Within PBE0-D3(BJ)//ωB97X-D3(BJ), the gas-phase dissociative ionization e⁻ + CrO2H2 → Cr(O)H2⁺ (rearranged) + O + 2 e⁻ (remark: not checked against measurements; the double hybrid and the other functionals disagree) is found to have a minimum energy thermochemically required for the reaction at 0 K of 12.47 eV.
Within r²SCAN-D4//ωB97X-D3(BJ), the gas-phase dissociative electron attachment e⁻ + Zn(allyl)2 → Zn(allyl)⁻ + allyl (remark: not checked against measurements) is found to have a minimum energy thermochemically required for the reaction at 0 K of 0.93 eV.
Within B2GP-PLYP-D3(BJ)//ωB97X-D3(BJ), the gas-phase dissociative electron attachment e⁻ + Pt(allyl)2 → Pt(allyl) + allyl⁻ (remark: not checked against measurements) is found to have a minimum energy thermochemically required for the reaction at 0 K of 3.71 eV.
Within r²SCAN-D4//ωB97X-D3(BJ), the gas-phase ion-pair formation e⁻ + Sr(C5Me5)2 → Sr(C5Me5)⁺ + C5Me5⁻ + e⁻ (remark: not checked against measurements) is found to have a minimum energy thermochemically required for the reaction at 0 K of 6.59 eV.
Within CCSD(T)//ωB97X-D3(BJ), the gas-phase dissociative ionization e⁻ + TeH(SiMe3) → Te(SiMe3) + H⁺ + 2 e⁻ (remark: not checked against measurements) is found to have a minimum energy thermochemically required for the reaction at 0 K of 16.34 eV.
Within PBE0-D3(BJ)//ωB97X-D3(BJ), the gas-phase ion-pair formation e⁻ + HfCl4(NHMe2) → HfCl3(NHMe2)⁺ + Cl⁻ + e⁻ (remark: not checked against measurements) is found to have a minimum energy thermochemically required for the reaction at 0 K of 7.07 eV.
the gas-phase dissociative electron attachment e⁻ + AlMe2Cl → AlMe2⁻ + Cl was studied in CCSD(T)//ωB97X-D3(BJ) (remark: not checked against measurements), where its minimum energy thermochemically required for the reaction at 0 K equals 4.29 eV.
Within PBE0-D3(BJ)//ωB97X-D3(BJ), the gas-phase dissociative electron attachment e⁻ + GaMe2(dmp) → GaMe2 + dmp⁻ (dmp: 3-dimethylaminopropyl) (remark: not checked against measurements) is found to have a minimum energy thermochemically required for the reaction at 0 K of 3.79 eV.
Within PBE0-D3(BJ)//ωB97X-D3(BJ), the dissociative (e,2e) ionization of gas-phase Hf(NH₂) to Hf⁺ and neutral NH₂ (remark: not checked against measurements; an atom's spin-orbit lowering may be too small) is found to have a minimum energy thermochemically required for the reaction at 0 K of 10.94 eV.
Within ωB97M-V//ωB97X-D3(BJ), the electron-attachment-induced cleavage of vapor-phase TaF₂ into neutral TaF and the atomic fluorine anion (remark: not checked against measurements; a ground state's spin is unsure) is found to have a minimum energy thermochemically required for the reaction at 0 K of 3.04 eV.
the Cl⁻ + InCl(OH)⁺ ion-pair channel of gas-phase InCl₂(OH) under electron impact was studied in ωB97M-V//ωB97X-D3(BJ) (remark: not checked against measurements), where its minimum energy thermochemically required for the reaction at 0 K equals 8.05 eV.
Within PBE0-D3(BJ)//ωB97X-D3(BJ), the gas-phase dissociative electron attachment e⁻ + TiCp(OMe)3 → TiCp(OMe)2 + OCH3⁻ (remark: not checked against measurements) is found to have a minimum energy thermochemically required for the reaction at 0 K of 1.98 eV.
Within PBE0-D3(BJ)//ωB97X-D3(BJ), the gas-phase dissociative ionization e⁻ + MoO2Cl2(SMe2) → MoO2Cl(SMe2) + Cl⁺ + 2 e⁻ (remark: not checked against measurements) is found to have a minimum energy thermochemically required for the reaction at 0 K of 16.31 eV.
Within PBE0-D3(BJ)//ωB97X-D3(BJ), the H⁻ + SiH₃CH₂CH₂SiH₂⁺ ion-pair channel of gas-phase (CH₂SiH₃)₂ under electron impact (parent molecule: 1,4-disilabutane) (remark: not checked against measurements) is found to have a minimum energy thermochemically required for the reaction at 0 K of 9.39 eV.
the gas-phase dissociative ionization e⁻ + PH2(SMe) → PH2 + SMe⁺ + 2 e⁻ was studied in B2GP-PLYP-D3(BJ)//ωB97X-D3(BJ) (remark: not checked against measurements), where its minimum energy thermochemically required for the reaction at 0 K equals 11.77 eV.
the F-loss channel forming CHFBr⁻ in DEA to gaseous CHF₂Br was studied in CCSD(T)//ωB97X-D3(BJ) (remark: not checked against measurements), where its minimum energy thermochemically required for the reaction at 0 K equals 3.63 eV.